DFT results

trigonal Cs₂MnRhH₆ (space group P-3m1, no. 164) by r²SCAN (remark: has imaginary modes; may be too low, without LO-TO splitting) => maximum phonon frequency 1459 cm-1
orthorhombic MnPd₂ (space group Pnma, no. 62) by r²SCAN => maximum phonon frequency 227 cm-1, mean phonon frequency 150 cm-1, Debye characteristic temperature from the first moment of the phonon spectrum 288 K, largest gap in the vibrational density of states (VDOS) 0 cm-1, zero-point energy 27.9 meV atom⁻¹, cV(298 K) 0.267 J g⁻¹ K⁻¹
minyulite (KAl₂(PO₄)₂F·4H₂O), conduction electrons by HSE06 with spin–orbit coupling => maximum power factor per unit relaxation time (PF/τ) at 300 K 3.1 ×10¹⁰ W/(m K² s), maximum power factor per unit relaxation time (PF/τ) at 600 K 8.5 ×10¹⁰ W/(m K² s), maximum power factor per unit relaxation time (PF/τ) at 900 K 16 ×10¹⁰ W/(m K² s)
orthorhombic Ag₂CdSiSe₂S₂ (space group Fmm2, no. 42) by r²SCAN => u_rms(Ag) along a at 298 K 0.227 Å, b-axis RMS displacement of Ag at 298 K 0.191 Å, Ag c-axis RMS displacement at 298 K 0.179 Å, u_rms(Cd) along a at 298 K 0.146 Å, b-axis RMS displacement of Cd at 298 K 0.138 Å, Cd c-axis RMS displacement at 298 K 0.165 Å
rhombohedral YScN₂ (space group R-3m, no. 166) by r2SCAN with spin–orbit coupling (remark: The undoped crystal's own electrons and holes change the coefficient by 10 μV/K or more up to 10¹⁹ per cm³ at 600 K and up to 10¹⁹ at 900 K, and the second set's often at heavier doping and lower temperature too. Those values, of which some even have their sign reversed, hang on the gap, and on giving electrons and holes the same relaxation time. r2SCAN usually makes a gap too narrow. HSE06 gives these bands a gap of 0.94 eV) => intrinsic carrier conc. (T = 300 K) 5.9e+15 per cm³, intrinsic carrier conc. (T = 600 K) 9.8e+17 per cm³, intrinsic carrier conc. (T = 900 K) 7.3e+18 per cm³
orthorhombic BaGa₂B₂O₇ (space group Cmcm, no. 63), mobile holes (h⁺) by HSE06 with spin–orbit coupling => S (600 K, doping 1e+18 cm⁻³) 794 uV/K, S (600 K, doping 1e+19 cm⁻³) 596 uV/K, S (600 K, doping 1e+20 cm⁻³) 397 uV/K, S (600 K, doping 1e+21 cm⁻³) 199 uV/K
Li2PbO3 (space group C2/c), holes by r2SCAN with spin–orbit coupling => S (600 K, doping 1e+18 cm⁻³) 864 uV/K, S (600 K, doping 1e+19 cm⁻³) 666 uV/K, S (600 K, doping 1e+20 cm⁻³) 468 uV/K, S (600 K, doping 1e+21 cm⁻³) 270 uV/K
triclinic In₂O(AsO₄) (space group P-1, no. 2), conduction electrons by HSE06 with spin–orbit coupling => S (900 K, doping 1e+18 cm⁻³) -623 uV/K, S (900 K, doping 1e+19 cm⁻³) -425 uV/K, S (900 K, doping 1e+20 cm⁻³) -232 uV/K, S (900 K, doping 1e+21 cm⁻³) -73 uV/K